Computed values

an O vacancy in amorphous InGaZnO4 (168-atom sample no. 1, Fermi level at the conduction band minimum, against ½O2) was studied in HSE06 (relaxed in HSE06) (remark: a learned potential made the glass; not checked against measurements; the highest saddle's energy is only estimated), where its E<sub>f</sub> + E<sub>m</sub> (lowest formation energy, long-range migration barrier), q = +2 equals 3.65 eV.